Calculations on ordered Hf0.5Zr0.5NbO4 in #121 with PBE (remark: doubtful: it includes the strain energy of another functional's geometry) yield a heat of formation of -2.85 eV per atom.